When monoclinic BrCl2La in P21/m, no. 11 is calculated with r2SCAN+rVV10, the E(VB) − E(VB−1) is 0.08 eV.
We ran r2SCAN on hexagonal SrMgPt intermetallic in P-62m, no. 189 and found that its d_NN(Mg–Pt) is 2.83 Å and its d_NN(Sr–Pt) is 3.14 Å.
When monoclinic rubidium potassium silver bromide Rb3K4AgBr8 in C2/m, no. 12 is calculated with r2SCAN+rVV10, the d_NN(Ag–Br) is 2.98 Å, the d_NN(K–Br) is 3.21 Å and the d_NN(Rb–Br) is 3.33 Å.
When BaCa3(CO3)4 in R32 is calculated with r2SCAN, the formation energy is -2.42 eV per atom.
When EuIn2P2 in P63/mmc is calculated with r2SCAN+rVV10, the ε_2 at 0.5 eV excluding the intraband (Drude) term is 7.6, the ε_2 at 0.75 eV excluding the intraband (Drude) term is 5.5, the ε_2 at 1 eV excluding the intraband (Drude) term is 6.9, the ε_2 at 1.25 eV excluding the intraband (Drude) term is 6.3, the ε_2 at 1.5 eV excluding the intraband (Drude) term is 3.1 and the ε_2 at 2 eV excluding the intraband (Drude) term is 2.8.
When Rb in Fm-3m is calculated with r2SCAN, the ρ is 1.49 g cm⁻³. As measured, Rb (body-centered cubic, Im-3m) has a density of 1.532 g/cm³.
When orthorhombic Ba2Cu3FO6Y in Pmmm, no. 47 is calculated with r2SCAN+U, the formation energy is -2.26 eV per atom.
When triclinic C22H18CuLu2N2O18 in P-1, no. 2 is calculated with r2SCAN+rVV10, the d_NN(Lu–O) is 2.20 Å.